r2SCAN gives a Ta substitutional on Nb (site 2 of 2) in Nb3Ca2O8 (space group C2/m, monoclinic) (1 in 6) (remark: doubtful: the average over energy may be far from the value at the Fermi level itself, and can even change the other way) an electronic density of states near the Fermi level (within about 0.4 eV) of 0.165 states/eV per atom.
SevenNet-0 (machine-learned potential) gives NbTiZrN3 (space group C2/c, monoclinic) an incompressibility of 278 GPa.
HISS predicts that a (110)-oriented Zn4Ru surface (space group I4/m, tetragonal) (4.4 Å film) has an electronic density of states near the Fermi level (within about 0.2 eV) of 0.293 states/eV per atom.
HSE06 predicts that the (010) surface of Al5NAs4 (space group Cm) (3.8 Å film) has a calculated Eg (direct) of 2.828 eV.
PBEsol gives a (11-20)-oriented Al2SrAs2 surface (space group P6_3/mmc, hexagonal) (4.0 Å film) a CBM depth below vacuum of 2.95 eV.
HSE06 gives the (11-20) surface of RbK3Na2As2 (space group P3m1) (10.6 Å film) a CBM depth below vacuum of 2.35 eV.
SCAN gives Cl substituting for Te in NbMoSe2Te2 (space group P-6m2) (1 in 8) (remark: doubtful: the cells may differ in a second way, such as a distortion that only some of them made, so their differences needn't come from the stated change) an electronic density of states near the Fermi level (within about 0.4 eV) of 0.358 states/eV per atom.
DSH predicts that PbGe2F6 (space group C2/m, monoclinic) has a calculated largest energy gap near the Fermi level of 5.831 eV and a calculated energy gap between occupied and unoccupied states of 5.831 eV.
r2SCAN gives an Ir substitutional on Pd in PdCo3 (space group P4/mmm, tetragonal) (1 in 8) an electronic density of states near the Fermi level (within about 0.4 eV) of 0.817 states/eV per atom, a spin polarisation in the vicinity of the Fermi level of -63.08 %, a total spin moment per cell of 48.12 μ_B and a maximum site-projected spin moment of 2.016 μ_B.
r2SCAN predicts that Nb5TaAs2P4 (space group P1, triclinic) has a lattice parameter a of 3.374 Å, a cell length b of 3.374 Å and a cell length c of 17.52 Å.
HSE06+D3(BJ) predicts that a 2D form of VTiHfSe6 (space group Cm, monoclinic) (2 layers) has an electronic density of states near the Fermi level (within about 0.2 eV) of 0.192 states/eV per atom, a spin polarisation in the vicinity of the Fermi level of 33.70 % and a maximum site-projected spin moment of 1.711 μ_B.
SOGGA11 predicts that the neutral C interstitial in Co3ZrSi2 (space group P6/mmm, hexagonal) (36-atom cell) has an electronic density of states near the Fermi level (within about 0.4 eV) of 0.643 states/eV per atom.
HSE06 predicts that Rh2Fe2SrBaP4 (space group C222, orthorhombic) has an incompressibility of 99 GPa.
vdW-DF3-opt2 gives the (311) surface of CaF2 (space group Fm-3m) (16.3 Å film) (remark: doubtful: it includes the strain energy of another functional's geometry) a surface energy of 1.11 J m⁻². In the lab, CaF2 (fluorite, Fm-3m) shows a surface energy of 0.45 J/m² (controlled cleavage).
PBEsol predicts that IrBa3O7 (space group P4/mbm, tetragonal) has an incompressibility of 84 GPa.
r2SCAN gives a Si substitutional on Sb in NiBa2SbO6 (space group Fm-3m, cubic) (1 in 4) an electronic density of states near the Fermi level (within about 0.4 eV) of 0.286 states/eV per atom.